Within r2SCAN+rVV10, trigonal NaYMgSb₂ (P3m1) is found to have a density of 4.47 g/cm³, an energy above competing phases of 124 meV/atom and a cohesive energy of 3.40 eV/atom.